{"compound": "In5AlPNAs3Sb", "space_group": "P1", "method": "r²SCAN", "energy of mixing from AlIn5P2As3Sb and AlIn5N2As3Sb in the P1 structure [meV/atom]": 7.031}